B3 BeTe, applied [110]–[001] shear of +4.5%; DFT (LDA); calculated direct gap Eg,dir: 3.058 eV [experiment: unstrained BeTe (F-43m): smallest direct gap 4.1 eV (298 K)]
tetragonal Ni2HfAs2 (I4/mmm); DFT (LDA); ΔEf: -0.4 eV per atom
CuNCO (P21/m), -0.75% biaxial strain in the (001) plane; DFT (LDA); calculated energy gap: 3.1 eV
HfTeSe4 (C2/m); HSE06+D3(BJ); cell volume per atom: 25 Å³ per atom
CuAl3As2Se2 (P-4m2); SCAN+rVV10; calculated direct gap Eg,dir: 1.331 eV
tetragonal Co3V (I4/mmm); DFT-r2SCAN (remark: doubtful); density: 8.482 g/cm3; nearest-neighbor distance averaged over all atoms: 2.493 Å; unit-cell parameter a: 3.525 Å; c-axis length: 7.175 Å; Co-site bond length averaged over the 12 nearest neighbours: 2.507 Å
trigonal ZrSrSO6 (P312); DD-r2SCANH; calculated energy gap: 5.3 eV
rhombohedral Al2Cr5CN2 (R-3m), spins antiparallel between neighbouring (11-20) planes; DFT-r2SCAN; average DOS within approximately ±0.4 eV of the Fermi level: 0.432 states/eV per atom; maximum atom-resolved spin moment: 2.459 μ_B; energy referenced to the state obtained from a ferromagnetic (FM) initial guess: -100.8 meV per Cr atom